Calculated properties

compound & symmetry & system & theory & remark & result \\
\hline
hexagonal CaRh$_{6}$As$_{4}$ & #187 & - & r2SCAN-L & - & D(E) averaged from about 0.4 eV below to about 0.4 eV above E$_{F}$ 0.481 states/eV per atom \\
triclinic La$_{4}$InCl$_{5}$ & #2 & - & r2SCAN+SOC & - & D(E) averaged from about 0.4 eV below to about 0.4 eV above E$_{F}$ 0.503 states/eV per atom \\
rhombohedral Sc$_{4}$RuCu$_{2}$Ga & #166 & $\mathrm{Si_{Ga}}$, 1 in every 4 substituted & optB88-vdW & - & D(E) averaged from about 0.4 eV below to about 0.4 eV above E$_{F}$ 0.619 states/eV per atom \\
monoclinic SnGe$_{11}$ & #6 & $\mathrm{Vac_{Ge}}^{×}$ (site 9 of 11), 24-atom host supercell & DFT (PBEsol) & - & D(E) averaged from about 0.4 eV below to about 0.4 eV above E$_{F}$ 0.283 states/eV per atom \\
orthorhombic Y$_{5}$Co$_{2}$Si & #69 & $\mathrm{Hf_{Y}}$ (5-fold site), 1 in every 20 substituted & optB88-vdW & - & D(E) averaged from about 0.4 eV below to about 0.4 eV above E$_{F}$ 0.982 states/eV per atom \\
TaIr & Pmma, #51 & bismuth atom occupying an iridium lattice site (site 2 of 2), substituted fraction x = 1/12 & HSE06 hybrid DFT & - & D(E) averaged from about 0.4 eV below to about 0.4 eV above E$_{F}$ 0.575 states/eV per atom \\
orthorhombic Y$_{4}$C$_{5}$ & #55 & $\mathrm{Ge_{C}}$ (site 3 of 3), 1 in every 20 substituted & DFT (PBEsol) & - & D(E) averaged from about 0.4 eV below to about 0.4 eV above E$_{F}$ 0.323 states/eV per atom \\
trigonal Ba$_{4}$Ir$_{2}$O$_{9}$ & #164 & $\mathrm{Br_{O}}$ (5-fold site), 1 in every 18 substituted & HSE06 hybrid DFT & - & D(E) averaged from about 0.4 eV below to about 0.4 eV above E$_{F}$ 0.066 states/eV per atom; spin polarization near the Fermi level -81.77 %; net spin magnetisation per cell 7 Bohr magnetons; maximum local spin moment 0.993 Bohr magnetons \\
MgCoNi2C & P4/mmm & neutral Co vacancy, 30-atom cell & DFT (PBEsol) & - & D(E) averaged from about 0.4 eV below to about 0.4 eV above E$_{F}$ 0.633 states/eV per atom \\
Zr2VTe6 & - & neutral Te vacancy (next to 3 Zr) in a sheet, 27-atom cell & TM & - & D(E) averaged from about 0.4 eV below to about 0.4 eV above E$_{F}$ 0.467 states/eV per atom; spin polarization near the Fermi level 30.56 %; maximum local spin moment 1.676 Bohr magnetons \\
monoclinic AgAuTe & #12 & - & r2SCAN meta-GGA & doubtful: it relaxed to a cell whose proportions differ from the given one's by over 8% & D(E) averaged from about 0.4 eV below to about 0.4 eV above E$_{F}$ 0.132 states/eV per atom \\
trigonal Sr$_{3}$Cu$_{4}$As$_{4}$ & #164 & - & HSE06 hybrid DFT & - & D(E) averaged from about 0.4 eV below to about 0.4 eV above E$_{F}$ 0.309 states/eV per atom \\